Calculated properties

Task: estimate the HSE12 result for a (001)-oriented monoclinic zinc diarsenide surface (7.8 Å thick) (remark: doubtful: it includes the strain energy of another functional's geometry).
Answer: surface energy 0.61 J m-2

Task: estimate the SevenNet-0 (machine-learned potential) result for a (010)-oriented orthorhombic cadmium sulphide surface in Pmmn (12.7 Å thick).
Answer: surface energy 0.22 J m-2

Task: estimate the r2SCAN+SOC result for a (001)-oriented monoclinic NbCuTe$_{2}$ surface in P2$_{1}$/m (6.9 Å thick).
Answer: surface energy 0.54 J m-2

Q: What does WC give for a (100)-oriented tetragonal Cs$_{2}$CdGeTe$_{4}$ surface in I-42m (13.5 Å thick) (remark: doubtful: it includes the strain energy of another functional's geometry)?
A: The surface energy is 0.19 J m-2.

Task: estimate the HSE06 result for a (110)-oriented tetragonal TiWN surface in I4$_{1}$md (7.4 Å thick) (remark: doubtful: it includes the strain energy of another functional's geometry).
Answer: surface energy 3.11 J m-2

Q: What does HISS give for the (110) surface of NiCuAl2 in Fm-3m (4.1 Å film) (remark: doubtful: it includes the strain energy of another functional's geometry)?
A: The surface energy is 1.47 J m-2.

Task: estimate the r2SCAN result for the (110) surface of HfGe2 in Cmcm (3.7 Å film).
Answer: surface energy 1.60 J m-2

Task: estimate the HSE06 result for a (11-20)-oriented trigonal Y$_{2}$ZnGa$_{3}$ surface in P3m1 (4.3 Å thick) (remark: doubtful: it includes the strain energy of another functional's geometry).
Answer: surface energy 1.27 J m-2

Q: What does r2SCAN give for a (010)-oriented orthorhombic Ba$_{2}$TiS$_{3}$Se surface in Immm (12.2 Å thick)?
A: The surface energy is 0.45 J m-2.

Q: What does LDA give for a (110)-oriented cubic MgPdAuZn surface in F-43m (8.8 Å thick) (remark: doubtful: it includes the strain energy of another functional's geometry)?
A: The surface energy is 1.24 J m-2.

Task: estimate the r2SCAN result for the (10-10) surface of VAu3 in P63/mmc (9.9 Å film) (remark: not the ground state; doubtful: it includes the strain energy of another functional's geometry).
Answer: surface energy 0.91 J m-2

Task: estimate the LDA result for a (010)-oriented orthorhombic RbBa$_{2}$TaO$_{5}$ surface in Immm (12.9 Å thick) (remark: doubtful: it includes the strain energy of another functional's geometry).
Answer: surface energy 0.90 J m-2

Task: estimate the HSEsol result for a (111)-oriented L12 PtNi$_{3}$ surface (8.3 Å thick) (remark: doubtful: it includes the strain energy of another functional's geometry).
Answer: surface energy 1.27 J m-2

Q: What does HISS give for a (100)-oriented monoclinic Ta$_{8}$Nb$_{3}$ surface in C2/m (7.7 Å thick) (remark: doubtful: it includes the strain energy of another functional's geometry)?
A: The surface energy is 3.06 J m-2.

Q: What does HSE06 give for the (010) surface of Fe2Pt2Pd5 in C2/m (5.7 Å film) (remark: doubtful: it includes the strain energy of another functional's geometry)?
A: The surface energy is 1.75 J m-2.

Q: What does LDA give for the (10-10) surface of YPtSn in P-62m (19.3 Å film) (remark: doubtful: it includes the strain energy of another functional's geometry)?
A: The surface energy is 1.53 J m-2.

Q: What does PBEsol give for a (10-11)-oriented rhombohedral Pd$_{2}$Ni$_{3}$ surface in R-3m (4.5 Å thick)?
A: The surface energy is 2.17 J m-2.

Q: What does PET-OMat-S (machine-learned potential) give for a (110)-oriented cubic MnCoPtGa surface in F-43m (4.2 Å thick)?
A: The surface energy is 1.56 J m-2.

Q: What does HSE06 give for a (101)-oriented tetragonal AuGaSe$_{2}$ surface in P4$_{2}$/m (4.4 Å thick)?
A: The surface energy is 0.24 J m-2.

Task: estimate the HSEsol result for a (001)-oriented tetragonal AuInTe$_{2}$ surface in I-42m (20.7 Å thick) (remark: doubtful: it includes the strain energy of another functional's geometry).
Answer: surface energy 0.06 J m-2

Task: estimate the rMS-RPBEl result for the (010) surface of Mg2B in C2/m (9.4 Å film).
Answer: surface energy 1.15 J m-2

Task: estimate the EAM (force field) result for a (110)-oriented tetragonal Ta$_{3}$WMo$_{2}$ surface in P4/mmm (9.0 Å thick).
Answer: surface energy 2.17 J m-2

Task: estimate the rMS-RPBEl result for a (001)-oriented tetragonal ZrNiSi surface in I4/mmm (6.5 Å thick).
Answer: surface energy 1.95 J m-2

Task: estimate the MS1 result for a (0001)-oriented rhombohedral Sc$_{4}$HfAl$_{2}$ surface in R-3m (21.8 Å thick) (remark: doubtful: it includes the strain energy of another functional's geometry).
Answer: surface energy 1.21 J m-2